First-principles data

We ran GGA-PBEsol on the band of the B-F stretch of F bonded to B (one mode per cell) at the reacting site before the step F* + BF2* → BF3 (earlier: BF3 dissociates at its bond to F) on pristine Ru(0001) slab (supercell cross-section 1.0 nm²) (remark: not checked against measurements) and found that its infrared intensity per cell for polarization perpendicular to the surface is 100 km/mol.
When the H interstitial neighboring an O monovacancy in indium gallium zinc oxide in P2/m, No. 10 (Ga and Zn arranged in rows, Cs-symmetric defect in the +1 charge state) is calculated with RPBE at r2SCAN's lattice, the d(H–Ga) at the defect (84-atom host supercell, 1 k-point) is 1.804 Å.
When B on Si's site in alpha-quartz SiO2 in P3221 (charge +1, spin 1, about C2 symmetry, nucleus: O with 1 B at 1.41 Å and 1 Si at 1.66 Å, 2.2 Å from the atom with the most spin, mean of 2 alike) is calculated with HSE06 (remark: a lower, rearranged state exists; HSE06, which gave the structure, may spread the hole too far), the local p-channel spin population (PAW-sphere projection) is 0.294 electrons.
We ran optB88-vdW//rev-vdW-DF2 on MoCp(CO)2(NO) adsorbed on Mo(110) precovered with 9.1 NH per nm² (cell cross-section 1.75 nm^2) (remark: the same calculation in rev-vdW-DF2 missed its lab check on clean surfaces; an adsorbed state may be short-lived; it may split as it lands) and found that its change in adsorption energy relative to the clean surface (positive = weaker binding) is 0.95 eV.